| compound | space group | case | functional | remark | result | experimental value |
|---|---|---|---|---|---|---|
| lithium orthozirconate | Cmcm | - | r2SCAN | - | ρ 3.19 g/cm³; energy relative to competing phases 58 meV atom⁻¹; E$_{coh}$ per atom 5.18 eV atom⁻¹ | Li4ZrO4 (monoclinic, Cc): density 3.86 g/cm³ |
| Nd3MgAlS7 | P63 | - | DD-r²SCANH | 4f levels left out | DD-r2SCANH minimum direct gap minus fundamental gap 0.22 eV | - |
| PdCu$_{6}$Au$_{6}$Zn$_{3}$ | P4/mmm | - | r2SCAN | - | theoretical E$_{gap}$ 0.0 eV | - |
| RbCu$_{2}$VSeS$_{3}$ | Ama2 | - | r2SCAN | - | ΔE$_{f}$ -1.0 eV atom⁻¹ | - |
| Ba$_{5}$Sb$_{2}$P | C2/c | - | r²SCAN+rVV10 | - | elongation of the equilibrium crystal shape 1.04; flatness of the Wulff construction 1.07; surface area fraction of the dominant form on the equilibrium crystal shape 25 %; area-averaged γ of the equilibrium crystal shape (ECS) 0.53 J/m^2; 5 nm particle formation energy -1.021 eV atom⁻¹; sphericity (Wulff construction) 0.95 | - |
| GaTeI | Pnnm | - | r²SCAN+D4 | - | ρ 5.06 g/cm³; energy relative to competing phases -29 meV atom⁻¹ | GaTeI (phase not stated): density 4.75 g/cm³ |
| Zr$_{9}$SiTe$_{15}$ | P3m1 | - | r2SCAN | - | bulk modulus B$_{0}$ 27 GPa | - |
| MgRhIr$_{2}$O$_{8}$ | Immm | - | r2SCAN | - | ρ 8.39 g/cm³; energy relative to competing phases -6 meV atom⁻¹; E$_{coh}$ per atom 4.93 eV atom⁻¹; electronic density of states at the Fermi level N(E$_{F}$) 0.43 per eV per atom | - |
| Ba$_{18}$Y$_{11}$RhMo$_{6}$O$_{54}$ | P$\bar{1}$ | - | r2SCAN | - | mean atomic volume 15 Å³ per atom | - |
| Ta$_{4}$WC$_{4}$ | I4/m | isolated O impurity | r2SCAN | - | ΔH$_{sol}$(O on C site) -1.84 eV; enthalpy of solution of O substituting for C at the solubility limit 2.08 eV; misfit volume of substitutional oxygen on the carbon sublattice 0.0 Å3 | - |
| Cu$_{4}$Si$_{4}$As$_{4}$SeS$_{3}$ | Cm | (010) surface plane | r2SCAN | - | surface energy 0.7 J/m^2 | - |
| AlTiO3 | R32 | - | HSE06 | - | theoretical minimum direct band gap 1.23 eV | - |
| ZnSbSe2S | P-3m1 | - | r²SCAN+rVV10 | - | magnetization M 0.0 μB/atom | - |
| W$_{3}$Sb$_{2}$O$_{12}$ | R32 | - | r²SCAN+U+rVV10 | - | ΔE$_{f}$ -2.0 eV atom⁻¹ | - |
| ilmenite CdSnO3 | R-3 | - | HSE06 | - | theoretical E$_{gap}$ 2.8 eV | band gap 3.07 eV (ilmenite) |
| Ta$_{8}$N$_{13}$ | Pm | - | r2SCAN | - | ρ 9.95 g/cm³; energy relative to competing phases 32 meV atom⁻¹; E$_{coh}$ per atom 7.24 eV atom⁻¹; electronic density of states at the Fermi level N(E$_{F}$) 0.07 per eV per atom | - |
| Mn$_{5}$Sc$_{2}$O$_{8}$ | Cmmm | - | HSE06 | - | theoretical E$_{gap}$ 3.8 eV | - |
| Y$_{5}$GaTe$_{4}$ | C2/m | (31$\bar{2}$) surface plane | RPBE | - | nitrogen adsorption energy calculated with the RPBE functional -0.75 eV | - |
| GdZr$_{6}$NbO$_{16}$ | P1 | - | r2SCAN | the magnetic order is undecided | maximum local moment m$_{max}$ 6.84 Bohr magnetons; magnetisation μ$_{0M}$ 0.28 T; FM stabilisation energy against the most favourable competing order 0.0 meV per magnetic atom | - |
| TlNb$_{3}$O$_{8}$ | Immm | (010) surface plane, against: water | HSE06, as a correction to r²SCAN | - | ionisation potential at the HSE06 level 6.40 eV; HSE06 electron affinity 3.09 eV | - |
| BaZr$_{4}$N$_{6}$ | C2/c | (100) surface plane | r2SCAN | - | surface energy 0.7 J/m^2 | - |
| Cs$_{2}$Ni$_{2}$Cu$_{4}$P$_{5}$ | I4/mmm | - | PBEsol | - | ρ 5.35 g/cm³; energy relative to competing phases 44 meV atom⁻¹; electronic density of states at the Fermi level N(E$_{F}$) 0.46 per eV per atom | - |
| inverse spinel nickel aluminum oxide | Imma | neutral O vacancy (V$_\text{O}$), under oxygen-rich conditions | r²SCAN+U | - | defect formation energy 6.2 eV | - |
| LuYO$_{2}$ | R$\bar{3}$m | - | r2SCAN | - | bulk modulus B$_{0}$ 118 GPa | - |
| BiIn$_{2}$O$_{3}$F$_{3}$ | P2/c | - | r²SCAN+rVV10 | - | modulus of elasticity in shear 38 GPa; Young's modulus E 100 GPa | - |
| Cs$_{2}$GeSe$_{3}$ | C2/m | - | HSE06 | - | theoretical E$_{gap}$ 2.7 eV | - |
| GaAlSeS | P6$_{3}$mc | - | r2SCAN | - | magnetization M 0.0 μB/atom | - |
| SiBrCl | Cmcm | - | r²SCAN+rVV10 | - | ρ 2.41 g/cm³; energy relative to competing phases 81 meV atom⁻¹; E$_{coh}$ per atom 3.45 eV atom⁻¹ | - |
| KTmZrSe$_{4}$ | P2$_{1}$/c | - | HSE06 | 4f levels left out | theoretical minimum direct band gap 1.87 eV | - |
| Co$_{5}$Ir$_{2}$Pd$_{8}$ | I4/m | - | r2SCAN | - | ρ 12.37 g/cm³; energy relative to competing phases 41 meV atom⁻¹; E$_{coh}$ per atom 4.69 eV atom⁻¹; electronic density of states at the Fermi level N(E$_{F}$) 0.58 per eV per atom | - |
| Sc$_{2}$Ta$_{3}$Ge$_{4}$ | Pnma | (100) surface plane | r2SCAN | - | work function φ 3.5 eV | - |
| HfAg | Cmcm | - | r2SCAN | - | mean atomic volume 20 Å³ per atom | - |